DFT results

Formula, Symmetry, System, experimental value, Theory, Remark, Result
monoclinic Al₂Ga₂O₈Si, C2/m, "neutral O-site vacancy (next to 1 Al and 2 Si), 39-atom cell, chemical potentials of the pure elements", -, LDA, doubtful: it includes the strain energy of another functional's geometry, formation energy 6.47 eV
orthorhombic GeNiPdSi, Pmn2₁, "(100) face, 6.8 Å thick layer", -, r²SCAN, -, work function 4.63 eV
rhombohedral SbScSe₂Te, R3m, "S-for-Te substitution, 1 of 7 replaced", -, PBE+D3(BJ), -, lattice constant a 3.968 Å; lattice constant c 28.58 Å; mean distance from the doped site to its 3 nearest neighbours 2.493 Å; change in volume per atom -0.913 %
monoclinic SSb₄Se₂Te₃, Cm, -, -, PET-MAD-S 1.6+D3(BJ) (machine-learned potential), -, volume 29.6 Å³/atom
CoNiSi4, R-3m, "neutral Co-on-Ni antisite, 24-atom cell, from the pure elements", -, LDA, -, formation energy -0.40 eV
monoclinic TiW₆, C2/m, "(110) face, 13.0 Å thick layer", -, SevenNet-l3i5 (machine-learned potential), -, surface energy 4.05 J/m2
orthorhombic O₄PtRh, Cmmm, "(010) face, 9.6 Å thick layer", -, PBEsol, -, density of states within about 0.2 eV of the Fermi level 0.578 states/eV per atom
ferroelectric LiNbO3, R3c, "(11-20) surface, 10.4 Å film", bulk LiNbO3 (R3c): band gap 4.0 eV (approximate), WC, -, computed band gap 3.10 eV